DFT results

PET-MAD-S 1.6+D3(BJ) (machine-learned potential) gives RuO4 [C2/c, monoclinic] a cell volume per atom of 15.2 Å³/atom. PBEsol+DMFT gives MnNi2 [C2/m, monoclinic] a maximum long-time d-shell magnetic moment in the paramagnetic phase of 3.245 μB and a max. instantaneous d moment of 3.473 μB. SevenNet-l3i5+D3(BJ) (machine-learned potential) gives NbOBrI2 [C2/m] (at 4 GPa) a cell volume per atom of 24.9 Å³/atom. MGGAC predicts that In4GeS3 [I4/mmm, tetragonal] (under 2 GPa) has a DOS within ~0.2 eV of EF of 0.255 states/eV per atom.